compound  symmetry  case  theory  remark  result
reaction Ir(CH2CHCHCH2)(Cp)* → Ir(cyclo[CCHCHCHCH])(CH2CHCHCH2)* + H* on Ir(211)  -  -  harmonic transition-state theory on optB88-vdW//rev-vdW-DF2  the same calculation in rev-vdW-DF2 missed its lab check on barriers  log10 of the forward rate constant in s⁻¹ (200 °C) 10.7; log10 of the forward rate constant in s⁻¹ (300 °C) 11.2; log10 of the forward rate constant in s⁻¹ (400 °C) 11.5
amorphous InGaO_x (In/Ga = 3/1)  -  O atom (of those within 4 Å) whose 1s level changes most at an O vacancy (charge 0)  r2SCAN with half a core hole  such values missed their lab check; a learned potential made the glass; some sites may ionize in a larger cell; some sites aren't minima in HSE06; some sites include a lasting rearrangement of the glass  onset of the O K-edge absorption (where the cross-section reaches 0.25 Mb, with 1 eV broadening, calibrated to ZnO's measured peak, mean over 28 sites) 531.19 eV; onset of the O K-edge absorption (where the cross-section reaches 0.25 Mb, with 1 eV broadening, calibrated to ZnO's measured peak, lowest of 28 sites) 529.41 eV; onset of the O K-edge absorption (where the cross-section reaches 0.25 Mb, with 1 eV broadening, calibrated to ZnO's measured peak, highest of 28 sites) 532.06 eV; scatter (1σ) of the onset of the O K-edge absorption (over 28 sites) 0.53 eV; onset of the O K-edge absorption (where the cross-section reaches 0.25 Mb, with 1 eV broadening, calibrated to ZnO's measured peak, mean over the 10 sites where it's bonded to 2 In and 1 Ga) 531.31 eV; onset of the O K-edge absorption (where the cross-section reaches 0.25 Mb, with 1 eV broadening, calibrated to ZnO's measured peak, mean over the 3 sites where it's bonded to 2 In and 2 Ga) 531.34 eV
MgZnO2 (Pmc21) with Hf on 12.5% of the Zn sites (2.6×10²¹ cm⁻³)  -  ordered alloy, periodic array of neutral dopants, at the undoped r2SCAN lattice, no spin-orbit coupling  LAK on r2SCAN geometries  not checked against measurements; the host is distorted throughout the cell; the conduction band edge is ill-defined  shift on doping of the lowest level into which the conduction band edge splits -0.949 eV; spectral weight of the lowest level into which the conduction band edge splits 54 %; shift on doping of the second-lowest level into which the conduction band edge splits 1.378 eV; spectral weight of the second-lowest level into which the conduction band edge splits 36 %
bare Co(0001)  -  Zr atom (bonded to 4 Cl, and to 3 Co of the surface) of intact adsorbed ZrCl4, coverage 1.19 per nm²  PBEsol ΔSCF on r2SCAN+rVV10 geometries  not checked against measurements; about the mean of a spin-split line; less sure for a transition metal in a compound  core-level Zr 3d5/2 binding-energy shift (relative to Zr bonded to 4 Cl in gaseous ZrCl4, after adding the adsorbate-free surface's work function) -3.78 eV
pristine Mo(110) slab  -  band of the rock of CH2 bonded to two Mo and O (mixed with the twist of CH2 bonded to two Mo and O; one mode per cell) at the reacting site after the step OMe* → H2C=O* + H* (earlier: OMe is adsorbed alone), 1.1 nm² cell  r2SCAN+rVV10  not checked against measurements; the product may have lower forms  infrared intensity (per cell, field normal to the surface) 0.0 km/mol
initially unpassivated silicon (111), 2×2 adatom model with rest atoms, after adsorbing 3.9 fluorine atoms per nm²  -  removal of one surface atom as SiF2(g), 1.53 nm² cell  HSE06//r2SCAN+rVV10  not checked against measurements; an upper bound  removal energy (at the easiest site found, with any ligands taken from the surface) 3.43 eV
bromine-exchanged hydroxylated α-Al$_2$O$_3$(0001) (15.3 bridging OH nm⁻², 10.2 nm⁻² of them replaced by Br)  -  1.37 nm² cell  r2SCAN+rVV10  a rebuilt layer, which a real surface needn't reach  number of broken back bonds in the cell 13
wurtzite gallium nitride  P6$_3$mc  defect pair of substitutional Li on the Ga site and substitutional Si on the Ga site (Li$_{Ga}$–Si$_{Ga}$), charge +1, spin 1, about C1 symmetry, nucleus: Ga with 4 N at 1.92 to 1.98 Å, 1.94 Å from the atom with the most spin  PBEsol on HSE06 geometries  the isotropic part lacks core polarization  isotropic ⁶⁹Ga hyperfine coupling a -36.8 MHz; axial ⁶⁹Ga hyperfine coupling b (A∥ = a + 2b) 0.75 MHz
wurtzite AlN  P63mc  Si on Al's site next to Si on Al's site, charge 0  r²SCAN  -  Bader charge of Al (one atom 3.6 Å from the defect's centre) 2.40 e; Bader charge of Al (mean over 2 atoms 3.7 Å from the defect's centre) 2.39 e; Bader charge of Al (mean over 2 atoms 4.2 Å from the defect's centre) 2.40 e; Bader charge of N (one atom 4.3 Å from the defect's centre) -2.40 e; Bader charge of Al (one atom 4.4 Å from the defect's centre) 2.40 e; Bader charge of Al (one atom 6.1 Å from the defect's centre) 2.40 e
decomposition of chemisorbed or physisorbed Al(CH$_3$)Cl$_2$ to surface-bound Al(CH$_3$)Cl and Cl on Al/Ru-terminated RuAl(110)  -  -  harmonic transition-state theory on optB88-vdW//rev-vdW-DF2  the same calculation in rev-vdW-DF2 missed its lab check on barriers  log10 of the forward rate constant in s⁻¹ (200 °C) 11.1; log10 of the forward rate constant in s⁻¹ (300 °C) 11.4; log10 of the forward rate constant in s⁻¹ (400 °C) 11.6; log10 of the backward rate constant in s⁻¹ (300 °C, per site at unit coverages) 11.3; log10 of the reaction probability per collision from the gas (300 °C) 0.0
the aqueous cleavage of the W-N bond of WO2(OH)-NHWO2OH (a cluster model of the oxidised surface of a nitride of W) by HF with H3O⁺  -  3 further explicit waters, etchant at 1 mol/L, its parts already together, a path on which the metal first binds the new group  PBE0-D3(BJ)/SMD//B3LYP-D4  this method missed its lab check; includes the metal's uptake of water; the metal may hold too few waters; forms with a further bridge, which can be much lower, were left out  Gibbs energy of the reactant complex relative to the separated reactants (25 °C) -18.4 kJ/mol; Gibbs energy of the first transition state relative to the separated reactants (W-F forms and H transfer, 25 °C) -8.6 kJ/mol; Gibbs energy of the intermediate relative to the separated reactants (with the bond whole and a new group other than water on the metal, 25 °C) -47.7 kJ/mol; Gibbs energy of the second transition state relative to the separated reactants (W-N breaks, 25 °C) -20.5 kJ/mol; Gibbs energy of the product complex relative to the separated reactants (25 °C) -113.3 kJ/mol
pristine Ru(0001) slab  -  band of the antisymmetric Si-Cl stretch of Cl bonded to Ru and Si (one mode per cell) at the reacting site after the step SiCl4 → SiCl3* + Cl*, 1.0 nm² cell  rev-vdW-DF2  the product may have lower forms  mean length of the stretching bonds 2.201 Å
5-fold site on the ScF$_3$(100) surface  -  ligand transfer F* + BBr3 → Br* + BFBr2, which hands Br to a top Sc atom (originally bonded to 5 F), 1.62 nm² cell  rev-vdW-DF2//r2SCAN+rVV10  not checked against measurements  energy of the most strongly bound state found (relative to the separated reactants) -1.83 eV; reaction energy (from the most strongly bound state found to the separated products) 1.27 eV
gaseous Ir(SiHCl2)Cl2  -  -  ωB97M-V//ωB97X-D3(BJ)  -  ground-state spin multiplicity 3
the transition state of the gas-phase protolysis Al(CH3)2I + HI → Al(CH3)I2 + CH4  -  singlet path  ωB97X-D3(BJ)  -  Al-C distance (breaking bond) 2.02 Å; Al-C Mayer bond order (breaking bond) 0.88; H-I distance (breaking bond) 1.75 Å; H-I Mayer bond order (breaking bond) 0.65; Al-I distance (forming bond) 2.79 Å; Al-I Mayer bond order (forming bond) 0.47
rhombohedral aluminum fluoride  -  substitutional Nb on the Al site (Nb$_{Al}$)  HSE06  -  distance from the Nb atom to its nearest neighbour, F (charge +2) 1.88 Å; displacement of the Nb atom from the lattice site (charge +2) 0.00 Å; distance from the Nb atom to its nearest neighbour, F (charge +1) 1.95 Å; displacement of the Nb atom from the lattice site (charge +1) 0.00 Å; distance from the Nb atom to its nearest neighbour, F (charge 0) 2.02 Å; displacement of the Nb atom from the lattice site (charge 0) 0.00 Å
pristine (0001) facet of Ti  -  ordered monolayer of the thiol C18H38S (R-SH → RS* + ½ H2, R = octadecyl), 3.85 molecules per nm², 2 per cell  r2SCAN+rVV10 on rev-vdW-DF2 geometries  not checked against measurements; r2SCAN+rVV10's magnetism here may be an artefact; without spin, though the layer may be magnetic  reaction energy per molecule (from the uncoated surface and the gas, negative if favourable) -4.61 eV
CH$_3$NH$_2$(ads) → CH$_3$(ads) + NH$_2$(ads) on η2-phase CuAl(001), Al/Cu-terminated, Miller indices referred to axes b < c < a  -  -  optB88-vdW//rev-vdW-DF2  the same calculation in rev-vdW-DF2 missed its lab check  activation barrier from the adsorbed reactant 1.81 eV; energy of the transition state relative to the gas-phase reactant 0.43 eV
perovskite BaTiO$_3$ supercell of 8 formula units with 1 Ti replaced by Ga and 1 H added interstitially  -  lowest arrangement found, stress-free, space group P1, pseudocubic axes a ≤ b ≤ c, single domain at 0 K and fixed strain  PBEsol  the same calculation in r2SCAN+rVV10 missed its lab check; the cell is polar, so this may be a frozen ferroelectric's response  permittivity between fields of ±1 MV/cm (along a) 160; polarization induced by 1 MV/cm (along a, in the stiffer sense) 13.82 μC/cm²; energy density stored at 1 MV/cm (along a, in the stiffer sense) 5.82 J/cm³; polarization induced by 1 MV/cm (along a, in the softer sense) 14.41 μC/cm²; energy density stored at 1 MV/cm (along a, in the softer sense) 4.05 J/cm³
low-density non-crystalline InGaZnO$_4$ (mass density 5.53 g/cm³)  -  O atom (neighbours Ga at 1.86 Å (which has 4 O), Zn at 1.86 Å (4 O), Ga at 1.90 Å (4 O)), defect-free, quenched sample 6, 1 eV broadening, energy scale calibrated to ZnO's measured peak  r2SCAN with half a core hole  not checked against measurements; a learned potential made the glass  peak cross-section of the O K-edge absorption (1st of 3 peaks) 0.79 Mb; peak cross-section of the O K-edge absorption (2nd of 3 peaks) 1.36 Mb; peak cross-section of the O K-edge absorption (3rd of 3 peaks) 0.46 Mb
wurtzite beryllium oxide  P6$_3$mc  substitutional W on the Be site (W$_{Be}$)  r²SCAN  -  distance from the W atom to its nearest neighbour, O (charge +4) 1.79 Å; displacement of the W atom from the lattice site (charge +4) 0.25 Å; distance from the W atom to its nearest neighbour, O (charge +3) 1.79 Å; displacement of the W atom from the lattice site (charge +3) 0.30 Å; distance from the W atom to its nearest neighbour, O (charge +2) 1.88 Å; displacement of the W atom from the lattice site (charge +2) 0.26 Å
a-La$_2$Si$_2$O$_7$  -  one N2 molecule, at one cell's bottleneck, in a ring of 2 La, 3 Si and 5 O atoms, centred 0.7 Å from the nearest atom of the undisturbed glass, closest contact N to O 2.47 Å  r2SCAN+rVV10  not checked against measurements; a learned potential made the glass; bonds of the glass change  barrier to permeation (highest point of the easiest path through the glass, relative to the free gas) 2.37 eV; zero-point correction to the barrier to permeation 0.06 eV
gas-phase dissociation Pt(MeCp)HMe2⁺ (rearranged) → PtHMe2 + MeCp⁺  -  -  ωB97M-V//ωB97X-D3(BJ)  not checked against measurements; a ground state's spin is unsure  dissociation energy at 0 K 4.30 eV
ordered Hf$_{0.5}$Zr$_{0.5}$O$_2$  Pc  defect pair of substitutional F on the O site and substitutional F on the O site (F$_{O}$–F$_{O}$), polar orthorhombic phase, Hf and Zr in alternate (001) planes, charge -1, spin 1/2, on the O site with 1 Hf and 2 Zr at a mean 2.11 Å and the O site with 1 Hf and 2 Zr at a mean 2.11 Å, about C1 symmetry, nucleus: Zr with 5 O at 2.17 to 2.80 Å and 2 F at 2.20 to 2.32 Å, with the most spin  HSE06  not checked against measurements; this charge is never the stable one  quadrupole coupling eQVzz/h of ⁹¹Zr -16.5 MHz; field-gradient asymmetry η 0.83